DFT results

When BaMg2Sb2 (C2/c, no. 15) is calculated with revTPSS (remark: doubtful: it includes the strain energy of another functional's geometry), the energy relative to the I4/mmm phase is 60.44 meV atom⁻¹.
When NiCu3 (Pmmm, no. 47) is calculated with HSE06 hybrid DFT (remark: doubtful: it includes the strain energy of another functional's geometry), the energy relative to the I4/mmm phase is 3.24 meV atom⁻¹.
We ran BEEF-vdW on PdCu3 (P63/mmc, no. 194) (remark: doubtful: it includes the strain energy of another functional's geometry) and found that its energy relative to the I4/mmm phase is -0.97 meV atom⁻¹.
When BaMg2P2 (P-3m1, no. 164) is calculated with PBEsol+D3(BJ) (remark: doubtful: it includes the strain energy of another functional's geometry), the energy relative to the I4/mmm phase is -28.39 meV atom⁻¹.